Simulation summary

crystal & space group & functional & static-limit birefringence Δn(0) at the HSE06 independent-particle level & n(0) (HSE06, IPA) \\
\hline
Sr4IrO6 & R-3c & HSE06 with independent particles, at long wavelengths & 0.122 & 2.08 \\
SnZr$_{2}$O$_{6}$ & P$\bar{3}$1m & HSE06 with independent particles, at long wavelengths & 0.128 & 2.02 \\